First-principles data

PBEsol run on α-cristobalite SiO2(101) with 4.9 single silanols per nm², band of the Hf-O stretch of O bonded to Hf and La (mixed with the motion of the slab's own bonds; one mode per cell) at the reacting site after the step La-O-H* + Hf(NMe2)4 → La-O-Hf(NMe2)3* + HNMe2 (earlier: LaCp3 binds at O-H and loses Cp as CpH, then H2O replaces the grafted group's Cp with OH, releasing CpH (twice)), 1.6 nm² cell (remark: such values missed their lab check in r2SCAN+rVV10; another conformer than in r2SCAN+rVV10; other bonds also changed, which the equation doesn't show; the product may have lower forms; less sure, as it couples to atoms that were held) finished: harmonic wavenumber = 717 1/cm
harmonic transition-state theory on RPBE//rev-vdW-DF2 run on the reaction cyclo[CH2CH2CH2CH2CH2]* → cyclo[CH2CH2CH2CH2CH]* + H* on Si-terminated Mo5Si3(110) finished: log10 of the reverse rate constant in s⁻¹ at 300 °C, per site at unit coverages = -0.4, log10 γ at 300 °C, γ = reaction probability per gas-surface collision = -18.5
r2SCAN on HSE06 geometries run on monoclinic HfO2 [P21/c], Be on Hf's site, charge -1, spin 1/2, about C1 symmetry, nucleus: Hf with 7 O at 2.03 to 2.20 Å, 2.19 Å from the atom with the most spin (remark: this charge is never the stable one) finished: Voronoi atomic spin population ρ = -0.012 electrons
r2SCAN-D4/SMD//B3LYP-D4 with no outer waters run on the aqueous conversion of [TiO(C2H6O2)(H2O)3]²⁺ (distorted octahedral, singlet, ligand bound by 2 alcohol OH, protonated at coordinated alcohol O ×2) to [Ti(C2H5O2)(OH)(H2O)3]²⁺ (octahedral, singlet, ligand bound by 1 alcohol O and 1 alcohol OH, protonated at coordinated alcohol O), balanced by liquid water; ligand, in any protonation state: ethylene glycol (remark: not checked against measurements) finished: Gibbs energy change under standard-state conditions at 25 °C = -13.6 kJ mol⁻¹
rev-vdW-DF2 with HSE06 band edges run on orthorhombic lead zirconate, H at an interstitial site (Hᵢ), chemical potentials referenced to the elemental phases (remark: a lower state may be missing; not checked against measurements) finished: ΔHf (EF = E_VBM + Eg/2) = 0.15 eV, favored charge state for the Fermi level at the gap center = 1 e
RPBE run on single Mo adatom on the Al_0.75Pd_0.25 top layer of Al(111) (remark: the same calculation in r2SCAN+rVV10 missed its lab check on metal adatoms; the adatom is partly embedded, or the surface buckles under it; functionals disagree on its spin; the added element's arrangement is assumed) finished: adsorption energy relative to the free atom (negative = bound) = -3.244 eV
RPBE//rev-vdW-DF2 run on Langmuir–Hinshelwood step cyclo[C(CH₂)CHCHCHCH](a) + O(a) → cyclo[C(CH)CHCHCHCH](a) + OH(a) over Ir(100) finished: activation energy Ea (reference: reactants adsorbed separately) = 1.35 eV
TASK on r2SCAN geometries run on In-site-doped In₂O₃ (Ia-3) with [Sc]/([Sc] + [In]) = 1.56% (4.8×10²⁰ cm⁻³), periodically repeated neutral dopants, site with 6 O neighbors and point symmetry 2, r2SCAN lattice constants of the pristine host, no SOC (remark: not checked against measurements; another form is close in energy, and other methods may prefer it) finished: VBM shift upon doping, with host-core alignment = -0.001 eV, remaining spectral weight at the top of the valence band = 98 %, fraction of the valence band edge state on scandium = 0.0 %, doping-induced conduction band edge shift (aligned at the host cores) = 0.046 eV, retained spectral weight at the conduction band minimum (CBM) = 99 %, fraction of the conduction band edge state on scandium = 0.2 %
harmonic transition-state theory on RPBE//rev-vdW-DF2 run on reaction H2* + Br* → HBr* + H* on Si/Ti-terminated C54-TiSi2(131) (axes a < b < c) (remark: DFT didn't follow the whole path) finished: log10 of the forward rate constant in s⁻¹ at 200 °C, per site at unit coverages = -4.7, log10 of the forward rate constant in s⁻¹ at 300 °C, per site at unit coverages = -1.7, log10 of the forward rate constant in s⁻¹ at 400 °C, per site at unit coverages = 0.4, log10 of the reverse rate constant in s⁻¹ at 300 °C, per site at unit coverages = 12.0
HSE06+D3(BJ) run on Mo-on-Si substitution near the interface between an amorphous SiO₂ overlayer and a MoS₂ monolayer, 6.9 Å deep in the a-SiO₂ layer measured from interface 2, bonded to 4 O (remark: one site in one model; this method missed its lab check) finished: isotropic Mo-95 hyperfine coupling constant of the atom with the largest spin density, charge state 0 = 25.6 MHz
RPBE//rev-vdW-DF2 run on Al(C2H5)3 adsorbed on Al-terminated γ-TiAl(110) precovered with 8.8 CH3 per nm², periodic surface cell of 1.37 square nanometres (remark: the same calculation in rev-vdW-DF2 missed its lab check on clean surfaces; the surface itself rearranges; the layer has a lower arrangement that the search missed; the search may have missed a lower arrangement of the layer; may include a further rebuilding of the surface; the layer is metastable) finished: adsorbate binding energy (negative = attractive) = 0.92 eV
LAK on r2SCAN geometries run on C-substituted Si₃Ge (P-4m2, 1.04% of Si atoms replaced, dopant density 3.8×10²⁰ cm⁻³), ordered alloy, periodic array of neutral dopants, site next to 4 Si, undoped r2SCAN lattice, site symmetry -42m, no SOC (remark: the same calculation in HSE06 missed its lab check; another form is close in energy, and other methods may prefer it) finished: theoretical Eg(doped) − Eg(undoped), taken between host-like band edges = -0.020 eV